reaction Al(CH3CH(CH2)CH3)3* → Al(CH3CH(CH2)CH3)2* + CH3CH(CH2)CH3* on Al/Ni-terminated NiAl(110) precovered with 6.1 Cl per nm², 1.64 nm² cell; harmonic transition-state theory on r2SCAN+rVV10//rev-vdW-DF2 (remark: the same calculation in rev-vdW-DF2 missed its lab check on clean surfaces' barriers; the saddle has no imaginary mode on a rigid slab; the layer rearranges into a higher form than its reference, and a lower one may exist; the search may have missed a lower arrangement of the layer; the saddle is mainly another motion than the bond's breaking; may be too fast, as any rise to the separated fragments isn't counted); log₁₀ of the reaction probability per gas-surface collision at 300 °C, without blocking by the layer -1.4
zirconium disilicide (Cmcm), isolated [001] nanowire with a diameter of 0.93 nm, made, 15 atoms per repeat, as Zr5Si10, 300 K, current along the wire; r2SCAN meta-GGA (remark: not checked against measurements; partly reconstructed from the ideal cut; magnetic here, unlike the bulk, perhaps spuriously; very sensitive to the Fermi level); ballistic conductance at E − E_F = -0.2 eV 3.42 G₀; ballistic conductance at E − E_F = -0.1 eV 3.19 G₀; ballistic conductance at E − E_F = +0.1 eV 2.52 G₀; ballistic conductance at E − E_F = +0.2 eV 4.68 G₀
amorphous In-Ga-O with In:Ga = 1:2, O atom (bonded to 1 In and 2 Ga at 1.85 to 2.30 Å), defect-free, quenched sample 3; LAK on r2SCAN geometries (remark: such values missed their lab check; a learned potential made the glass); ¹⁷O NMR quadrupolar coupling parameter C_Q 5.75 MHz
m-hafnia, Lu-on-Hf substitution adjacent to a Zr-on-Hf substitution (Lu(Hf)–Zr(Hf)), charge 0, spin 1/2, about C1 symmetry, nucleus: O with 3 Hf at 2.04 to 2.20 Å, 2.69 Å from the atom with the most spin; HSE06 hybrid DFT; PAW-sphere p spin population of the atom 0.057 electrons
pristine MgO(100), ordered monolayer of the alcohol C18H38O (R-OH → RO* + H*, R = octadecyl, H* on a surface anion), 4.55 molecules per nm², 2 per cell; rev-vdW-DF2 (remark: this kind of calculation missed its lab check; such tilts were far too large; protons moved, so the layer isn't quite the equation's product); average chain tilt angle with respect to the surface normal 39 degrees
(0001)-oriented α-Al2O3 with a hydroxylated surface (15.3 bridging OH sites/nm²), band of the antisymmetric Al-O stretch of OH bonded to two Al (one mode per cell) at the reacting site after the step O-H* + O-HfCl3* → (O)2HfCl2* + HCl (earlier: HfCl4 binds at O-H and loses Cl as HCl), 1.4 nm² cell; r2SCAN+rVV10 (remark: such values missed their lab check in r2SCAN+rVV10; the product may have lower forms; less sure, as it couples to atoms that were held); harmonic vibrational frequency 618 1/cm
amorphous In-Ga oxide (In:Ga = 1:5), O atom (bonded to 1 In and 2 Ga; 2.91 Å from the defect) at an O vacancy (charge +2; the missing O was bonded to 1 In and 2 Ga; nearest metals Ga at 2.1 Å, In at 2.3 Å, Ga at 3.1 Å, Ga at 3.5 Å and In at 3.6 Å); r2SCAN meta-GGA (remark: such values missed their lab check; a learned potential made the glass); ¹⁷O NMR quadrupolar coupling parameter C_Q 4.43 MHz; asymmetry η_Q of the quadrupole coupling tensor 0.52
zirconium diboride (P6/mmm), C diffusing interstitially, on the way C takes a site of B and pushes that atom out; r2SCAN meta-GGA (remark: not checked against measurements); migration energy for three-dimensional diffusion excluding zero-point energy 2.53 eV; activation barrier for 3D migration including zero-point vibrational energy 2.47 eV
one Cs adatom on unsupported monolayer graphene bearing a divacancy in the 555-777 configuration, where it lands; r2SCAN+rVV10 (remark: this method missed its lab check); distance from the sheet's mid-plane 2.82 angstrom
bare (101) surface of anatase TiO2, ordered monolayer of the phosphonic acid C7H9O3P (R-PO(OH)2 → RPO3H* + H*, R = benzyl, H* on a surface anion), 2.58 molecules per nm², 1 per cell; optB88-vdW on rev-vdW-DF2 geometries (remark: not checked against measurements; protons moved, so the layer isn't quite the equation's product); SAM formation energy per molecule vs the unfunctionalized surface and gas-phase precursor (negative if exothermic) -2.88 eV
V_Si on the Si-terminated (101) surface of ThSi2-type LaSi2, ideal cut; RPBE + transition-state theory with r2SCAN vibrations (remark: the same calculation in r2SCAN missed its lab check on pure metals' adatoms; its lowest form is 2 × Si vacancy plus Si adatom; a lower form of the defect may exist; may not be converged with the cell's size; another, rearranged cut of this plane is lower; this ideal face wouldn't be stable in equilibrium); log10 D_defect (cm²/s) at 300 °C, ∥ [010] -12.5
wurtzite aluminum nitride, S-on-N substitution adjacent to a Si-on-Al substitution (S(N)–Si(Al)), in its lowest form at each charge; DD-r2SCAN (remark: the pair may not be bound; not checked against measurements); charge-state transition level (2+/+) referenced to the VBM 4.68 eV; pressure coefficient of ε(+2/+1) − E_V 7 meV/GPa; pressure coefficient of E_C − ε(+2/+1) 36 meV/GPa